First-principles data

Task: estimate the r2SCAN result for Ba2HfO6Zr (Fm-3m, no. 225).
Answer: hole self-trapping energy 0.35 eV and hole polaron level above the VBM 1.30 eV

Q: What does r2SCAN give for O3ZnZr (R3c, no. 161)?
A: The hole self-trapping energy is 0.50 eV and the hole polaron level above the VBM is 1.39 eV.

Task: estimate the r²SCAN+rVV10 result for BC5Cl3O10 (P1, no. 1).
Answer: hole self-trapping energy 0.51 eV and hole polaron level above the VBM 2.32 eV

Q: What does r2SCAN give for AgCd2AlS4 (I-42m) (remark: no self-trapped carrier was found)?
A: The hole self-trapping energy is 0.00 eV.

Task: estimate the r²SCAN+rVV10 result for BiMg2O6V (Cmcm, no. 63).
Answer: hole self-trapping energy 0.42 eV and hole polaron level above the VBM 1.98 eV

Task: estimate the r2SCAN result for rutile HfO2 (P4_2/mnm, no. 136).
Answer: hole self-trapping energy 0.31 eV and hole polaron level above the VBM 1.48 eV

Q: What does r2SCAN give for N2SiZn (P3m1, no. 156)?
A: The hole self-trapping energy is 0.11 eV and the hole polaron level above the VBM is 0.67 eV.

Q: What does r²SCAN+rVV10 give for CdSnF6 (Pn-3)?
A: The hole self-trapping energy is 1.35 eV and the hole polaron level above the VBM is 3.62 eV.

Task: estimate the r2SCAN result for Tl4V2O7 (P-3m1).
Answer: hole self-trapping energy 0.10 eV and hole polaron level above the VBM 0.80 eV

Q: What does r²SCAN+rVV10 give for NdSmO2Br2 (Pmma)?
A: The hole self-trapping energy is 0.26 eV and the hole polaron level above the VBM is 1.20 eV.

Task: estimate the r2SCAN result for Al2CuF2Li3O4 (R-3m, no. 166) (remark: no self-trapped carrier was found).
Answer: hole self-trapping energy 0.00 eV

Task: estimate the r²SCAN+rVV10 result for F5K2OSb (Cm, no. 8).
Answer: hole self-trapping energy 1.44 eV and hole polaron level above the VBM 3.02 eV

Q: What does r2SCAN give for GaNa3O5 (P-1, no. 2)?
A: The hole self-trapping energy is 1.80 eV and the hole polaron level above the VBM is 3.46 eV.

Q: What does r²SCAN+rVV10 give for InBF4 (Pnma)?
A: The hole self-trapping energy is 1.84 eV, the hole polaron level above the VBM is 3.89 eV and the hole polaron hopping barrier is 0.69 eV.

Task: estimate the r²SCAN+rVV10 result for Al2Si2B2O5N2(PO4)(OH) (P1) (remark: no self-trapped carrier was found).
Answer: hole self-trapping energy 0.00 eV

Task: estimate the r2SCAN result for triclinic CaGe2O5.
Answer: hole self-trapping energy 0.87 eV and hole polaron level above the VBM 2.09 eV